Q: What does PBEsol give for an isolated sheet of ordered W0.5Mo0.5S2?
A: The ionisation energy is 5.84 eV.